Computed values

When the (001) Mo8WTa2 surface (space group C2/m) (6.8 Å film) is calculated with HSE06 hybrid DFT, the work function is 3.6 eV. We ran r2SCAN meta-GGA on Co substituting for Ru in NbRuPt2 (space group P4/mmm) (1 in 8) and found that its density of states within about 0.4 eV of the Fermi level is 0.545 states/eV per atom, its spin polarisation near the Fermi level is -6.16 %, its net spin moment of the cell is 2.012 μB and its largest spin moment on one atom is 1.790 μB.